First-principles data

A complex of Mg at the B position and Mg at the B position (MgB–MgB) in c-BN (charge 0, spin 1, about C2v symmetry, nucleus: N with 2 B at 1.46 to 1.47 Å and 2 Mg at 1.86 Å, with the most spin) was studied in DD-PBE0 on HSE06 geometries (remark: probably depends on the cell's size; the sign means little, as η is near 1), where its C_Q(¹⁴N) equals -3.18 MHz. A complex of a N vacancy and Ca at the Al position (VN–CaAl) in AlN (charge -1, spin 1/2, about C1 symmetry, nucleus: N with 4 Al at 1.87 to 1.93 Å, 4.84 Å from the atom with the most spin) was studied in r2SCAN on HSE06 geometries, where its C_Q(¹⁴N) equals 0.19 MHz and its site spin magnetisation (Voronoi-cell integration) equals 0.043 electrons. A complex of N in an interstitial position and Ti at the Hf position (N_{i}–Ti_{Hf}) in monoclinic HfO2 (charge 0, spin 1/2, about C1 symmetry, nucleus: N with 1 O at 1.32 Å, 1 Ti at 2.04 Å and 2 Hf at 2.24 to 2.45 Å, part of the defect and with the most spin) was studied in r2SCAN on HSE06 geometries (remark: this charge is never the stable one), where its C_Q(¹⁴N) equals -4.28 MHz and its site spin magnetisation (Voronoi-cell integration) equals 0.542 electrons. In on Ga's site next to a vacancy of N in wurtzite GaN [P63mc] (charge 0, spin 1/2, about Cs symmetry, nucleus: N with 4 Ga at 1.94 to 1.95 Å, 5.05 Å from the atom with the most spin, mean of 2 alike) was studied in r2SCAN on HSE06 geometries, where its C_Q(¹⁴N) equals 0.19 MHz and its site spin magnetisation (Voronoi-cell integration) equals 0.044 electrons. Within r2SCAN on HSE06 geometries, Pb at the Si position (PbSi) in beta-Si3N4 [P63/m] (charge -1, spin 1/2, about Cs symmetry, nucleus: N with 2 Si at 1.66 Å and 1 Pb at 2.12 Å, 2.12 Å from the atom with the most spin) (remark: this charge is never the stable one) is found to have a C_Q(¹⁴N) of -2.04 MHz and a site spin magnetisation (Voronoi-cell integration) of 0.115 electrons.